Calculated properties

* Ti2N2ClBr (Pmm2), two-dimensional structure, 2 ML: PBE+D3(BJ) (remark: doubtful) VBM depth below vacuum 5.7 eV
* Bi2Se3 (Pnma), (001)-oriented surface, 11.4 Å slab: DFT-PBEsol VBM depth below vacuum 5.4 eV
* Zn3S2Se (Imm2), (010) surface, 11.6 Å film: DFT-r2SCAN VBM depth below vacuum 6.0 eV
* SnGeSSe (R3m), (11-20) surface, 8.0 Å film: DFT-PBEsol VBM depth below vacuum 4.7 eV
* Si2N2O, (110)-oriented film, approximately 14 Å thick, with As on the outermost N sites: HSE06@PBE VBM depth below vacuum 6.0 eV
* In3PAs2 (P3m1), (11-20) surface, 4.3 Å film: DFT-HSE06 VBM depth below vacuum 5.6 eV
* InScN2 (Pna21), (010)-oriented surface, 10.6 Å slab: DFT-PBEsol VBM depth below vacuum 4.5 eV
* CdSb (Pbca), (001)-oriented surface, 8.5 Å slab: DFT-r2SCAN VBM depth below vacuum 4.7 eV
* SnGe2N4 (P21/m), (010)-oriented surface, 4.8 Å slab: DFT-r2SCAN VBM depth below vacuum 6.1 eV
* GaAl4As5 (Imm2), (100)-oriented surface, 8.0 Å slab: DFT-PBEsol VBM depth below vacuum 5.3 eV
* Zn2STe (P3m1), (11-20)-oriented surface, 6.1 Å slab: HSE06@PBE VBM depth below vacuum 6.2 eV
* Ga3Al2P2As3 (R3m), (11-20) surface, 4.0 Å film: DFT-PBE VBM depth below vacuum 5.5 eV
* In3Al2As2Sb3 (Imm2), (100) surface, 6.7 Å film: DFT-PBE VBM depth below vacuum 4.7 eV
* xenotime YPO4 (I41/amd), (110)-oriented surface, 7.3 Å slab: PBE0 VBM depth below vacuum 8.8 eV
* Zn2SeS (P3m1), (11-20)-oriented surface, 9.7 Å slab: r2SCAN+rVV10 VBM depth below vacuum 6.1 eV
* C2Si (P3m1), (11-20) surface, 8.8 Å film: r2SCAN+rVV10 VBM depth below vacuum 5.0 eV
* Pb2STe (P3m1), (11-20)-oriented surface, 8.6 Å slab: DFT-PBE VBM depth below vacuum 4.5 eV
* ZrNF (F-43m), (110)-oriented surface, 9.1 Å slab: r2SCAN+rVV10 VBM depth below vacuum 5.0 eV
* Cd3HgZnTe5 (Cm), (010)-oriented surface, 6.8 Å slab: DFT-PBEsol VBM depth below vacuum 5.2 eV
* orthorhombic CsAgCl2, (001)-oriented surface, 11.6 Å slab: HSE06@PBE VBM depth below vacuum 6.7 eV
* NiWO4 (P2/c), (001)-oriented surface, 9.9 Å slab: LAK VBM depth below vacuum 7.9 eV
* MgZn3S2Te2 (P3m1), (11-20)-oriented surface, 10.4 Å slab: DFT-PBE VBM depth below vacuum 5.3 eV
* WMoS4, two-dimensional structure: LAK VBM depth below vacuum 6.1 eV
* GaAl2P2As (Imm2), (010)-oriented surface, 11.7 Å slab: HSE06@PBE VBM depth below vacuum 5.7 eV
* HfZrS3Se (Pm), two-dimensional structure, 1 monolayer: PBE0@PBE VBM depth below vacuum 6.8 eV
* AlGa5Se6, sheet: DFT-PBE (remark: doubtful) VBM depth below vacuum 5.8 eV
* BeZn2S2Se (Imm2), (010)-oriented surface, 5.6 Å slab: revPBE+D3(BJ) VBM depth below vacuum 5.5 eV
* NaSbTe2 (P3m1), (11-20)-oriented surface, 7.8 Å slab: DFT-r2SCAN (remark: doubtful: the cells may differ in a second way, such as a distortion that only some of them made, so their differences needn't come from the stated change) VBM depth below vacuum 5.3 eV
* rutile SnO2 (P42/mnm), (001) surface, 8.1 Å film: DFT-PBE VBM depth below vacuum 6.4 eV [experimental value: SnO2 (P42/mnm): ionisation energy 7.9 eV]
* SnGeO4 (I41md), (110)-oriented surface, 7.0 Å slab: PBE+D3 VBM depth below vacuum 7.9 eV
* Ga2AlAs3 (Imm2), (010)-oriented surface, 12.2 Å slab: HSE06@PBE VBM depth below vacuum 5.4 eV
* BiSb5Se2Te7 (Cm), two-dimensional structure, 1 monolayer: r2SCAN+D3(BJ) (remark: doubtful) VBM depth below vacuum 5.3 eV